First-principles data

PBE0-D3(BJ) run on gaseous [V(iPr)4]2 (remark: a ground state's spin is unsure) finished: shortest V-C bond length (center to ligand) = 2.018 Å, d_max(V-C), center to ligand = 2.039 Å, q_IAO of the central V = 1.23 e, Bader charge of the central V atom = 1.66 e, distance between the two central atoms = 6.841 Å